Calculated properties

Within DFT (PBEsol), SrHfNbVO8 in Cm is found to have a polycrystalline P-wave velocity of 4.362 km s⁻¹, an isotropic aggregate VS of 2.416 km s⁻¹ and a Debye temperature ΘD from the average sound velocity of 318.6 K.

BeZn3Se4 in Pm (+1.6% biaxial strain in the (010) plane) was studied in r2SCAN0, where its computed smallest valence-to-conduction band gap at the same k-point equals 3.713 eV.